[PBEsol ΔSCF on r2SCAN+rVV10 geometries] Ru(0001), with a quarter layer of O in hcp hollows (2×2), Ru atom (in C8H10O2Ru; bonded to 6 C, and to 2 Ru of the surface) of the adsorbed product of the step Ru(dmbd)(CO)3 → Ru(dmbd)(CO)2* + CO* (dmbd = 2,3-dimethylbutadiene), coverage 0.99 per nm² (remark: its lab check passed, but had no case like this; the product may have lower forms; less sure for a transition metal in a compound): core-level Ru 3d5/2 binding energy (from the Fermi level, calibrated to one measured line) = 279.99 eV, core-level Ru 3d5/2 binding-energy shift (relative to the substrate's own line) = 0.00 eV